{"formula": "Si", "sg": "Fd-3m", "case": "under a constant hydrostatic tension of 2 GPa, in tension along [111], other stresses relaxed, stress and strain counted from the hydrostatic state", "xc": "DFT (r2SCAN)", "bond length d of the most stretched Si–Si pair at a tensile strain of 0% [Å]": 2.373, "bond length d of the most stretched Si–Si pair at a tensile strain of 1% [Å]": 2.388, "bond length d of the most stretched Si–Si pair at a tensile strain of 2.5% [Å]": 2.413, "bond length d of the most stretched Si–Si pair at a tensile strain of 5% [Å]": 2.458, "bond length d of the most stretched Si–Si pair at a tensile strain of 7.5% [Å]": 2.510, "bond length d of the most stretched Si–Si pair at a tensile strain of 10% [Å]": 2.566}
{"formula": "tetragonal molybdenum disilicide (MoSi2)", "sg": "I4/mmm", "case": "C11b structure, equibiaxial tension in the (001) plane, out-of-plane stress relaxed", "xc": "DFT (r2SCAN)", "Si–Si distance for the most elongated neighbor pair under 0% biaxial strain [Å]": 2.628, "Si–Si distance for the most elongated neighbor pair under 0.8% biaxial strain [Å]": 2.643, "Si–Si distance for the most elongated neighbor pair under 2% biaxial strain [Å]": 2.665, "Si–Si distance for the most elongated neighbor pair under 4% biaxial strain [Å]": 2.703, "Si–Si distance for the most elongated neighbor pair under 6% biaxial strain [Å]": 2.741, "Si–Si distance for the most elongated neighbor pair under 8% biaxial strain [Å]": 2.780}